Computed values

Compound	Space group	System	Method	Remark	Result
NaCl3	Pnma	electrons	HSE06 + spin-orbit coupling	-	Seebeck coefficient at 900 K (doping 1e+18 per cm³) -819 μV/K; Seebeck coefficient at 900 K (doping 1e+19 per cm³) -620 μV/K; Seebeck coefficient at 900 K (doping 1e+20 per cm³) -422 μV/K; Seebeck coefficient at 900 K (doping 1e+21 per cm³) -222 μV/K
AgAlP2Se6	C2	holes	r²SCAN + spin-orbit coupling	-	Seebeck coefficient at 900 K (doping 1e+18 per cm³) 704 μV/K; Seebeck coefficient at 900 K (doping 1e+19 per cm³) 507 μV/K; Seebeck coefficient at 900 K (doping 1e+20 per cm³) 316 μV/K; Seebeck coefficient at 900 K (doping 1e+21 per cm³) 152 μV/K
WTe₂	#187	p-type carriers	r²SCAN + spin-orbit coupling	The undoped crystal's own electrons and holes change the coefficient by 10 μV/K or more up to 10¹⁹ per cm³ at 900 K, and the second set's often at heavier doping and lower temperature too. Those values hang on the gap, and on giving electrons and holes the same relaxation time. r2SCAN usually makes a gap too narrow	Seebeck coefficient at 900 K (doping 1e+18 per cm³) 93 μV/K; Seebeck coefficient at 900 K (doping 1e+19 per cm³) 396 μV/K; Seebeck coefficient at 900 K (doping 1e+20 per cm³) 240 μV/K; Seebeck coefficient at 900 K (doping 1e+21 per cm³) 100 μV/K
Pt5GaP	P4/mmm	electrons	HSE06 + spin-orbit coupling	-	Seebeck coefficient at 900 K (doping 1e+18 per cm³) 2 μV/K; Seebeck coefficient at 900 K (doping 1e+19 per cm³) 2 μV/K; Seebeck coefficient at 900 K (doping 1e+20 per cm³) 1 μV/K; Seebeck coefficient at 900 K (doping 1e+21 per cm³) -12 μV/K
ScRb₃Cl₆	#225	conduction electrons	r²SCAN + spin-orbit coupling	-	Seebeck coefficient at 900 K (doping 1e+18 per cm³) -812 μV/K; Seebeck coefficient at 900 K (doping 1e+19 per cm³) -614 μV/K; Seebeck coefficient at 900 K (doping 1e+20 per cm³) -415 μV/K; Seebeck coefficient at 900 K (doping 1e+21 per cm³) -214 μV/K
BeCdS₂	#122	p-type carriers	r²SCAN + spin-orbit coupling	-	Seebeck coefficient at 900 K (doping 1e+18 per cm³) 753 μV/K; Seebeck coefficient at 900 K (doping 1e+19 per cm³) 555 μV/K; Seebeck coefficient at 900 K (doping 1e+20 per cm³) 360 μV/K; Seebeck coefficient at 900 K (doping 1e+21 per cm³) 180 μV/K
ZnBa₂SbP	#11	p-type carriers	HSE06 + spin-orbit coupling	-	Seebeck coefficient at 900 K (doping 1e+18 per cm³) 474 μV/K; Seebeck coefficient at 900 K (doping 1e+19 per cm³) 344 μV/K; Seebeck coefficient at 900 K (doping 1e+20 per cm³) 162 μV/K; Seebeck coefficient at 900 K (doping 1e+21 per cm³) 22 μV/K
Ca2ZnSb2	Cmc21	electrons	HSE06 + spin-orbit coupling	-	Seebeck coefficient at 900 K (doping 1e+18 per cm³) -178 μV/K; Seebeck coefficient at 900 K (doping 1e+19 per cm³) -312 μV/K; Seebeck coefficient at 900 K (doping 1e+20 per cm³) -150 μV/K
Sr₂BaSi₃O₉	#2	conduction electrons	HSE06 + spin-orbit coupling	-	Seebeck coefficient at 900 K (doping 1e+18 per cm³) -532 μV/K; Seebeck coefficient at 900 K (doping 1e+19 per cm³) -336 μV/K; Seebeck coefficient at 900 K (doping 1e+20 per cm³) -154 μV/K
monoclinic WY₂O₆	-	p-type carriers	r²SCAN + spin-orbit coupling	The holes are so heavy that they may hop rather than move in bands, which the calculation assumes	Seebeck coefficient at 900 K (doping 1e+18 per cm³) 852 μV/K; Seebeck coefficient at 900 K (doping 1e+19 per cm³) 654 μV/K; Seebeck coefficient at 900 K (doping 1e+20 per cm³) 455 μV/K; Seebeck coefficient at 900 K (doping 1e+21 per cm³) 258 μV/K
TaInO₄	#12	conduction electrons	r²SCAN + spin-orbit coupling	-	Seebeck coefficient at 900 K (doping 1e+18 per cm³) -611 μV/K; Seebeck coefficient at 900 K (doping 1e+19 per cm³) -414 μV/K; Seebeck coefficient at 900 K (doping 1e+20 per cm³) -226 μV/K; Seebeck coefficient at 900 K (doping 1e+21 per cm³) -97 μV/K
CuP₃O₈	#12	p-type carriers	r²SCAN + spin-orbit coupling	The holes are so heavy that they may hop rather than move in bands, which the calculation assumes	Seebeck coefficient at 900 K (doping 1e+18 per cm³) 842 μV/K; Seebeck coefficient at 900 K (doping 1e+19 per cm³) 644 μV/K; Seebeck coefficient at 900 K (doping 1e+20 per cm³) 445 μV/K; Seebeck coefficient at 900 K (doping 1e+21 per cm³) 243 μV/K
TaInBa₄O₈	#65	p-type carriers	HSE06 + spin-orbit coupling	-	Seebeck coefficient at 900 K (doping 1e+18 per cm³) 832 μV/K; Seebeck coefficient at 900 K (doping 1e+19 per cm³) 634 μV/K; Seebeck coefficient at 900 K (doping 1e+20 per cm³) 437 μV/K; Seebeck coefficient at 900 K (doping 1e+21 per cm³) 248 μV/K
PtF₄	#43	p-type carriers	r²SCAN + spin-orbit coupling	The undoped crystal's own electrons and holes change the coefficient by 10 μV/K or more up to 10¹⁸ per cm³ at 900 K, and the second set's often at heavier doping and lower temperature too. Those values hang on the gap, and on giving electrons and holes the same relaxation time. r2SCAN usually makes a gap too narrow. HSE06 gives these bands a gap of 3.33 eV; The holes are so heavy that they may hop rather than move in bands, which the calculation assumes	Seebeck coefficient at 900 K (doping 1e+18 per cm³) 842 μV/K; Seebeck coefficient at 900 K (doping 1e+19 per cm³) 676 μV/K; Seebeck coefficient at 900 K (doping 1e+20 per cm³) 477 μV/K; Seebeck coefficient at 900 K (doping 1e+21 per cm³) 278 μV/K
Nb₂ZrZnO₈	#3	conduction electrons	HSE06 + spin-orbit coupling	-	Seebeck coefficient at 900 K (doping 1e+18 per cm³) -828 μV/K; Seebeck coefficient at 900 K (doping 1e+19 per cm³) -630 μV/K; Seebeck coefficient at 900 K (doping 1e+20 per cm³) -432 μV/K; Seebeck coefficient at 900 K (doping 1e+21 per cm³) -238 μV/K
LaSbO4	P21/c	holes	r²SCAN + spin-orbit coupling	-	Seebeck coefficient at 900 K (doping 1e+18 per cm³) 815 μV/K; Seebeck coefficient at 900 K (doping 1e+19 per cm³) 616 μV/K; Seebeck coefficient at 900 K (doping 1e+20 per cm³) 419 μV/K; Seebeck coefficient at 900 K (doping 1e+21 per cm³) 226 μV/K